Task: estimate the r2SCAN+rVV10 result for Ti4CoIr8Al3 [P4/mmm] (at 8 GPa).
Answer: density of states within about 0.4 eV of the Fermi level 0.575 states/eV per atom, spin polarisation near the Fermi level -14.94 % and largest spin moment on one atom 2.210 μB

Task: estimate the r2SCAN meta-GGA result for Cs2Rb2Ag2PAs [Pm].
Answer: formation energy -0.4 eV/atom